DFT results

[HSE06] boron nitride (F-43m), Si_B-V_N complex, spin-1/2 center with charge +1, near-Cs symmetry: total boron spin population = 0.64 electrons, total nitrogen spin population = 0.20 electrons, total silicon spin population = 0.16 electrons